Calculated properties

the reaction CH3N(CH2)CH2CH(CH3)O* + O* → CH3N(CH)CH2CH(CH3)O* + OH* on the Ni(111) surface was studied in rev-vdW-DF2 (remark: not checked against measurements), where its ΔE of reaction with adsorbates at infinite separation equals 0.12 eV.